{"compound": "tetragonal YTaO₄", "space_group": "P-4m2", "system": "at 2.5 GPa", "method": "GGA-PBEsol", "remark": "doubtful", "effective mass of electrons [m_0]": 0.65}